DFT results

At the GGA-PBEsol level, Ho<sub>3</sub>Zr<sub>2</sub>Al<sub>4</sub> (P6<sub>3</sub>/mcm, No. 193) (remark: 4f moments left out) shows a total magnetic moment per atom of 0.0 μB/atom.